Calculated properties

Calculations on gaseous SiClBr2 (name: dibromochlorosilyl radical) with binary-encounter-Bethe (BEB) theory on G0W0 levels//ωB97X-D3(BJ) (remark: not checked against measurements) yield an electron-impact ionization rate coefficient (Maxwellian electrons, kT = 2 eV) of 4.3e-16 m³/s, an electron-impact ionization rate coefficient (Maxwellian electrons, kT = 3 eV) of 3.6e-15 m³/s, an electron-impact ionization rate coefficient (Maxwellian electrons, kT = 5 eV) of 2.3e-14 m³/s and an electron-impact ionization rate coefficient (Maxwellian electrons, kT = 10 eV) of 1.2e-13 m³/s.

Calculations on gaseous BH(NMe3) (name: hydrido(trimethylamine)boron) with binary-encounter-Bethe (BEB) theory on G0W0 levels//ωB97X-D3(BJ) (remark: not checked against measurements; a ground state's spin is unsure) yield an electron-impact ionization rate coefficient (Maxwellian electrons, kT = 2 eV) of 2.1e-15 m³/s, an electron-impact ionization rate coefficient (Maxwellian electrons, kT = 3 eV) of 8.5e-15 m³/s, an electron-impact ionization rate coefficient (Maxwellian electrons, kT = 5 eV) of 3.3e-14 m³/s and an electron-impact ionization rate coefficient (Maxwellian electrons, kT = 10 eV) of 1.2e-13 m³/s.

Calculations on gaseous nacnac (name: the neutral radical of the N,N'-dimethyl-2,4-pentanediiminato ligand) with binary-encounter-Bethe (BEB) theory on G0W0 levels//ωB97X-D3(BJ) (remark: not checked against measurements) yield an electron-impact ionization rate coefficient (Maxwellian electrons, kT = 2 eV) of 6.8e-16 m³/s, an electron-impact ionization rate coefficient (Maxwellian electrons, kT = 3 eV) of 5e-15 m³/s, an electron-impact ionization rate coefficient (Maxwellian electrons, kT = 5 eV) of 3.1e-14 m³/s and an electron-impact ionization rate coefficient (Maxwellian electrons, kT = 10 eV) of 1.6e-13 m³/s.

With binary-encounter-Bethe (BEB) theory on G0W0 levels//ωB97X-D3(BJ), we obtain for gaseous MoCl2I (name: dichloroiodomolybdenum) (remark: not checked against measurements) an electron-impact ionization rate coefficient (Maxwellian electrons, kT = 2 eV) of 6.3e-16 m³/s, an electron-impact ionization rate coefficient (Maxwellian electrons, kT = 3 eV) of 4.9e-15 m³/s, an electron-impact ionization rate coefficient (Maxwellian electrons, kT = 5 eV) of 3e-14 m³/s and an electron-impact ionization rate coefficient (Maxwellian electrons, kT = 10 eV) of 1.4e-13 m³/s.